With DFT-r2SCAN, we obtain for interstitial H near the SiO2/Si(001) interface (2.7 Å into the amorphous SiO2 from interface 1, bonded to 1 O at charge +1, bonded to 1 Si at charge -1, Fermi level at the VBM of Si, against H2 molecules) (remark: one site in one model; not checked against measurements) a formation energy (charge 0) of 2.36 eV and a formation energy (charge -1) of 2.63 eV.
Calculations on a parallel-plate capacitor of wurtzite-type Al0.86B0.14N(0001) with both Pt(111) plates grounded (8 cation planes thick, ordered alloy with zigzag chains of the rarer cation, fcc Pt strained to fit the film, abrupt single-domain model, planes counted from the interface that the polarization points away from) with r²SCAN+rVV10 (remark: not checked against measurements; an electrode reconstructed) yield an out-of-plane polar cation-anion offset in cation plane 7 of 0.56 Å and an out-of-plane polar cation-anion offset in cation plane 8 of 0.59 Å.
With RPBE ΔSCF on r²SCAN+rVV10 geometries, we obtain for a surface Cu atom (bonded to 8 Cu, and to Si of the adsorbate; level with the adsorbate-free surface's top heavy atom) beside reacted SiH2Cl2 (split into ClH2Si (on Cu) and Cl (on Cu)) on bare Cu(100) surface (coverage 0.99 per nm²) (remark: its lab check passed, but had no case like this; other products may be lower) a core-level Cu 2p3/2 binding energy (from the Fermi level, calibrated to one measured line) of 933.07 eV and a core-level Cu 2p3/2 binding-energy shift (relative to the substrate's own line) of 0.26 eV.
With DFT-PBEsol, we obtain for Ni (Fm-3m, No. 225) (in shear on (111) along [-1-12], other stresses relaxed) (remark: this method missed its lab check; in PBEsol an instability sets in before the peak) an ideal shear strength (first peak of the true stress) of 18.1 GPa and a ratio of the ideal strength to the shear modulus of 0.216.
With rev-vdW-DF2, we obtain for an ordered monolayer of the phosphonic acid C12H11O3P (R-PO(OH)2 → RPO3H* + H*, R = biphenyl-4-yl, H* on a surface anion) on clean monoclinic ZrO2(-111) (2.25 molecules per nm², 1 per cell) (remark: not checked against measurements; protons moved, so the layer isn't quite the equation's product) a reaction energy per molecule (from the uncoated surface and the gas, negative if favourable) of -3.64 eV and a reaction energy per area (from the uncoated surface and the gas, negative if favourable) of -8.2 eV/nm².
With r²SCAN-D4/SMD//B3LYP-D4 with no outer waters, we obtain for the aqueous conversion of [Au(C2HO4)(H2O)3]²⁺ (square planar, singlet, ligand bound by 1 carboxyl O, protonated at carboxyl O) to [Au(C2HO4)(H2O)2]²⁺ (square planar, singlet, ligand bound by 2 carboxyl O, protonated at carboxyl O) (balanced by liquid water; ligand, in any protonation state: oxalate) (remark: not checked against measurements) a standard Gibbs energy change at 25 °C of -3.4 kJ/mol.
With CCSD(T)//ωB97X-D3(BJ), we obtain for the gas-phase dissociative ionization e⁻ + Hf(NMe2)(OH) → Hf(OH) + NMe2⁺ (rearranged) + 2 e⁻ (remark: not checked against measurements) a thermochemical threshold energy at 0 K of 9.72 eV.
With rev-vdW-DF2, we obtain for SiH4 adsorbed on Co/Si-terminated CoSi(100) precovered with 1.9 (Cp) per nm² (1.56 nm² cell) a shortest bond from adsorbate Si to surface Co of 2.31 Å, a shortest bond from adsorbate H to surface Co of 1.51 Å and a longest Si-H bond length within the adsorbate of 1.85 Å.
With r²SCAN-D4//ωB97X-D3(BJ), we obtain for the oxidative addition reaction IrH(PF3)3 + SiH4 → IrH2(SiH3)(PF3)3 in the gas phase (remark: the same calculation in ωB97M-V missed its lab check on transition metals' reaction enthalpies) a reaction enthalpy at 298 K of -153.2 kJ/mol.
Calculations on the (O_i–Zn_Si) defect complex in diamond cubic Si (net spin 1 μB at charge -1 and 0 μB at charge -2) with DFT-HSE06 (remark: the pair isn't bound at some charges; one vibration describes it poorly; such barriers missed their lab check, and real ones can be far lower) yield a classical capture barrier from the configuration-coordinate curves (electron capture at charge -1) of 0.06 eV, a Marcus capture barrier (electron capture at charge -1) of 0.02 eV and a Marcus capture barrier (hole capture at charge -2) of 0.33 eV.
Calculations on the reaction Rh(EtCp)(cod)* → Rh(cyclo[CH2CH2CHCHCH2CHCHCH])(EtCp)* + H* on Rh(211) precovered with 7.3 CO per nm² (1.78 nm² cell, cod: 1,5-cyclooctadiene) with rev-vdW-DF2 (remark: the saddle has no imaginary mode on a rigid slab) yield a C-H distance in the transition state (breaking bond) of 1.81 Å, a net Bader charge on the adsorbate in the transition state of 0.63 e and a zero-point correction to the forward barrier of -0.25 eV.
Calculations on the band of the wag of NH2 bonded to two Mo (one mode per cell) at the reacting site after the step NH3 → NH2* + H* (NH3 dissociates at a bond to H) on bare Mo(110) (1.1 nm² cell) with rev-vdW-DF2 (remark: not checked against measurements; the product may have lower forms) yield an infrared intensity (per cell, field normal to the surface) of 0.0 km/mol.
With r²SCAN+rVV10//rev-vdW-DF2, we obtain for dissociation of adsorbed AlH2(CH3) into adsorbed AlH2 and CH3 on the Al-terminated (110) surface of D0₂₃ ZrAl3 (remark: this method puts whole depositions too far uphill) a reaction energy (each species adsorbed separately) of 0.65 eV.
Calculations on a Zn atom (bonded to 4 O; to 5 O without the defect; 3.57 Å from the defect) at interstitial H (charge -1; as H on metal; nearest metals Zn at 1.7 Å, Zn at 1.7 Å, Zn at 1.9 Å, Zn at 3.1 Å and Zn at 3.2 Å) in amorphous oxide of In and Zn in the atomic ratio 1:5 with DFT-r2SCAN (remark: not checked against measurements; a learned potential made the glass; usually not the lowest form at this charge; without the cell's charged background, about 0.2 eV higher per unit of positive charge; with the core hole its sign may differ) yield an initial-state Zn 1s binding-energy shift (relative to its element's mean in the defect-free film) of 0.39 eV and an initial-state Zn 1s binding-energy shift (relative to the same atom without the defect) of 0.11 eV.
With optB88-vdW//rev-vdW-DF2, we obtain for MoBr4* → MoBr3* + Br* on Cl-precovered, Si-terminated tetragonal MoSi2(112) (8.1 Cl/nm²) (1.24 nm² cell) (remark: the same calculation in rev-vdW-DF2 missed its lab check on clean surfaces' barriers; the surface itself rearranges; the layer has a lower arrangement that the search missed; the saddle has no imaginary mode on a rigid slab; the layer rearranges into a higher form than its reference, and a lower one may exist; may include a further rebuilding of the surface) an activation barrier from the adsorbed reactant of 1.48 eV.
Calculations on an Ni atom inserted into amorphous La2O3 (charge +1, Fermi level at mid-gap, mean over cells' lowest sites) with DFT-r2SCAN (remark: not checked against measurements; a learned potential made the glass; the glass settled further in some cells) yield a solution energy (against bulk Ni) of 0.48 eV and a solution energy (against a free Ni atom) of -4.11 eV.
With PBEsol at r²SCAN's lattice, we obtain for N on O's site next to a vacancy of O in hexagonal La2O3 (P-3m1) (charge -1, at a 4-fold site of O and a 6-fold site of O, Cs symmetry, atom: the defect's N, with 4 La as neighbours) a single-atom (Einstein) wavenumber (stiffest axis, with all other atoms held) of 470 cm-1.
With DFT-r2SCAN, we obtain for a Ga atom (bonded to 5 O; 3.95 Å from the defect) at an O vacancy with one H 2.2 Å away (charge -1; as H on metal; the missing O was bonded to 3 Ga; the metals nearest to the vacant site are Ga at 1.5 Å, Ga at 1.6 Å, Ga at 2.2 Å, In at 3.2 Å and Ga at 3.4 Å) in amorphous oxide of In and Ga in the atomic ratio 1:5 (remark: not checked against measurements; a learned potential made the glass; metals trap two of the electrons, and in HSE06 such forms are almost never as stable as charge +1; without the cell's charged background, about 0.2 eV higher per unit of positive charge; with the core hole its sign may differ) an initial-state Ga 1s binding-energy shift (relative to its element's mean in the defect-free film) of -0.31 eV and an initial-state Ga 1s binding-energy shift (relative to the same atom without the defect) of -0.23 eV.
Calculations on a Ga atom (bonded to 5 O; 2.46 Å from the defect) at interstitial H (charge -1; as a hydroxyl; nearest metals Zn at 2.2 Å, Zn at 2.4 Å, Ga at 2.5 Å, Ga at 3.0 Å and Ga at 3.0 Å) in amorphous Ga-Zn oxide (Ga:Zn = 1:1) with DFT-r2SCAN (remark: such values missed their lab check; a learned potential made the glass; metals trap two of the electrons; includes a lasting rearrangement of the glass) yield a quadrupole coupling C_Q of ⁷¹Ga of 24.0 MHz and a field-gradient asymmetry η of 0.59.
With r²SCAN ΔSCF on r²SCAN+rVV10 geometries, we obtain for an O atom (bonded to C, and to Hf of the surface) of intact adsorbed COS on surface-hydroxylated m-HfO2(-111) (2.3 OH_t and 2.3 OH_br per nm²) (coverage 0.76 per nm²) (remark: its lab check passed, but had no case like this; at best metastable, as a reacted form is lower) a core-level O 1s binding energy (from the vacuum level of the adsorbate-free surface, calibrated to one measured line) of 537.00 eV, a core-level O 1s binding-energy shift (relative to the substrate's own line) of 1.80 eV, an initial-state part of the O 1s shift (relative to the substrate's own line) of 1.00 eV and a final-state (screening) part of the O 1s shift (relative to the substrate's own line) of 0.80 eV.
With r²SCAN+rVV10, we obtain for polar o-Hf0.5Zr0.5O2 with 6.25% of the cations replaced by Sr and 3.12% of the O sites left vacant as compensation ((111) film at 0% biaxial strain, one quasi-random Hf15Zr15Sr2O62 cell, uniform polarization reversal with the polar and spacer layers swapping roles) (remark: this method missed its lab check; real films switch at far lower fields) an intrinsic coercive field from the path's steepest slope (forward) of 6.1 MV/cm and an intrinsic coercive field from the path's steepest slope (backward) of 2.2 MV/cm.
With r²SCAN on r²SCAN+rVV10 geometries, we obtain for a C atom (in C4H10AlO; bonded to 3 H and C; 3.2 Å above the adsorbate-free surface's top heavy atom) of reacted AlMe2(OiPr) (split into C4H10AlO (on Ga and O) and CH3 (on Ga)) on bare (010) β-Ga2O3 (coverage 0.73 per nm²) (remark: the surface is metastable, as it has a lower form; other products may be lower) a Bader charge of C (ground state) of 0.01 e, a Bader charge of C (with the core hole, counting its charge) of -1.11 e and an adsorbate's gain of Bader electrons with the core hole (which overstates the charge transfer) of 0.13.
With PBE0-D3(BJ)/SMD//B3LYP-D4, we obtain for Si–O bond cleavage in water of the SiON model cluster Si(NH2)2(OH)–OSiH3 by OH⁻ accompanied by N(CH3)4⁺ (3 further explicit waters, etchant at 1 mol/L, its parts already together, associative path) (remark: this method missed its lab check) a Gibbs energy barrier at 25 °C (largest rise from the reactants or any minimum reached first) of 55.0 kJ/mol and a log10 of the Eyring rate per bond in s⁻¹ (25 °C, 1 mol/L of preassociated etchant) of 3.1.
Calculations on HNMe2 adsorbed on 4H-SiC(000-1), with one H on each top C atom (coverage 1.02 per nm², intact) with RPBE-D3//r²SCAN+rVV10 (remark: not checked against measurements) yield an adsorption energy (negative if bound) of -0.36 eV.
With harmonic transition-state theory on r²SCAN+rVV10//rev-vdW-DF2, we obtain for the reaction Ru(Me-amd)2(CO)2* → Ru(Me-amd)2(CO)* + CO* on Al-terminated RuAl(100) precovered with 1.9 CH3CH(CH2)CH3 per nm² (1.61 nm² cell, Me-amd: N,N'-dimethylacetamidinate) (remark: the same calculation in rev-vdW-DF2 missed its lab check on clean surfaces' barriers; the saddle has no imaginary mode on a rigid slab; DFT didn't follow the whole path; may be too fast, as any rise to the separated fragments isn't counted) a log10 of the forward rate constant in s⁻¹ (200 °C) of 7.2, a log10 of the forward rate constant in s⁻¹ (300 °C) of 8.0, a log10 of the forward rate constant in s⁻¹ (400 °C) of 8.5 and a log10 of the reaction probability per collision from the gas (300 °C, if the layer doesn't block it) of 0.0.
Calculations on the etch step *GaF2 + *N + HF(g) + H2O(g) → *GaF2-F + *N-H + H2O(g), where F is shared with Ga (HF splitting its H-F bond over GaF2 and N, with H2O as the proton's relay) on GaN (0001) slab carrying 0.75 F per top Ga (1.05 nm² cell) with RPBE//r²SCAN+rVV10 (remark: not checked against measurements; the polar slab has an unscreened field) yield a co-adsorption energy of both molecules before reaction (negative if bound) of -1.88 eV.
With r²SCAN on r²SCAN+rVV10 geometries, we obtain for a surface Co atom (bonded to 9 Co, and to 2 C of the adsorbate; 0.2 Å above the adsorbate-free surface's top heavy atom; one of 2 alike) beside intact adsorbed RuCp2 on bare Co(0001) (coverage 1.19 per nm²) (remark: partly dissociated, with a bond stretched by over 18%; at best metastable, as a reacted form is lower) a Bader charge of Co (ground state) of 0.12 e, a Bader charge of Co (with the core hole, counting its charge) of 0.01 e, a local spin moment of Co (ground state) of 1.62 μB and a local spin moment of Co (with the core hole) of 0.37 μB.
With DFT-r2SCAN, we obtain for α-Ga2O3 (R-3c) with Zr on 3.12% of the Ga sites (1.3×10²¹ cm⁻³) (periodic array of neutral dopants, at the undoped r2SCAN lattice, no spin-orbit coupling) (remark: not checked against measurements) a number of free electrons per dopant of 1.
With r²SCAN + transition-state theory, we obtain for interstitial F in amorphous InGaZnO4 (cooled at 270 K/ps) (mean over sites) (remark: a learned potential made the glass; not checked against measurements; a lower hop is often missed; one hop doesn't show how mobile it is) a log10 of the lowest-barrier hop's rate per second (charge -1, F moves to another place, at 100 °C) of 0.1, a log10 of the lowest-barrier hop's rate per second (charge -1, F moves to another place, at 250 °C) of 3.8 and a log10 of the lowest-barrier hop's rate per second (charge -1, F moves to another place, at 400 °C) of 5.8.
With ωB97X-D3(BJ), we obtain for the transition state of the gas-phase protolysis TaBr3F2 + HF → TaBr2F3 + HBr (singlet path) a magnitude of the imaginary frequency of 698 cm-1 and a total Hirshfeld charge on the first reactant's atoms of 0.03 e.
With DFT-r2SCAN, we obtain for an extra Ti atom in amorphous HfSiO4 (charge +4, mean over cells' lowest sites) (remark: this method missed its lab check; a learned potential made the glass) a distance from Ti to its nearest atom of 1.79 Å.
With DFT-r2SCAN, we obtain for interstitial arsenic diffusion in ZrSiO4 (I4_1/amd, No. 141) (path: the lowest for long-range travel along one line, charge +3) (remark: a rival form or path lies close; not checked against measurements) a migration barrier at a hydrostatic volume change of -1.5% of 1.315 eV, a migration barrier at a hydrostatic volume change of +1.5% of 1.333 eV, a migration barrier at -2% biaxial strain in the (001) plane of 1.227 eV, a migration barrier at +2% biaxial strain in the (001) plane of 1.385 eV, a migration barrier at -1% strain under uniaxial stress along [100] of 1.284 eV and a migration barrier at +1% strain under uniaxial stress along [100] of 1.328 eV.